Computed values

crystal, system, method, remark, result
"O3* → O2* + O* step on ruthenium(10-15) carrying 2.4 preadsorbed N,N'-dimethylacetamidinate (Me-amd) ligands per nm²", "1.69 nm² cell, Me-amd: N,N'-dimethylacetamidinate", RPBE//rev-vdW-DF2, "an adsorbed state may be short-lived; it may split as it lands; no saddle, as the path falls straight to the products; a reactant or product has no intact minimum", "highest energy on the proposed pathway, referenced to products adsorbed on separate slabs 2.33 eV"
elementary step AlH(CH3)2* → AlH(CH3)* + CH3* on Al3Sc(111) (Al/Sc termination) precovered with 8.6 Br per nm², 1.16 nm² cell, rev-vdW-DF2, "this method missed its lab check on clean surfaces' barriers; an adsorbed state may be short-lived; no saddle, and the path may rise further", "highest energy on the proposed pathway, referenced to products adsorbed on separate slabs 1.14 eV"
the reaction O3* → O2* + O* on Ir(111) precovered with 1.9 acac per nm², "1.61 nm² cell, acac: acetylacetonate", rev-vdW-DF2, this method missed its lab check on clean surfaces' barriers; an adsorbed state may be short-lived; no saddle was found on the path, "highest energy on the proposed pathway, referenced to products adsorbed on separate slabs 2.33 eV"
cleavage of SiH3Cl* into SiH2Cl* and H* on NiSi(111) with Ni/Si termination and 1.9 preadsorbed EtCp per nm², 1.54 nm² cell, r²SCAN+rVV10//rev-vdW-DF2, "the same calculation in rev-vdW-DF2 missed its lab check on clean surfaces' barriers; no saddle, as the path falls straight to the products", "highest energy on the proposed pathway, referenced to products adsorbed on separate slabs 1.34 eV; Ea,app along the proposed path (gas-phase reactant as reference) -0.51 eV"
the reaction TiCl* → Ti* + Cl* on Al-terminated Al3Ti(110) precovered with 5.7 Al(CH3) per nm², 1.4 nm² cell, r²SCAN+rVV10//rev-vdW-DF2, "the same calculation in rev-vdW-DF2 missed its lab check on clean surfaces' barriers; the layer rearranges into a lower form than its reference; an adsorbed state may be short-lived; the layer has a lower arrangement that the search missed; the search may have missed a lower arrangement of the layer; no saddle, and the path may rise further", "highest energy on the proposed pathway, referenced to products adsorbed on separate slabs 0.67 eV"